Computed values

When a surface N atom (bonded to 6 Ti; 2.3 Å below the surface's top heavy atom; one of 12 alike) of NH-terminated TiN(111) (1 ML of NH on the sites of the next N layer) is calculated with r2SCAN+rVV10 (remark: an idealized termination), the minimum N–Ti bond length is 2.11 Å and the N-Ti bond length (max) is 2.12 Å.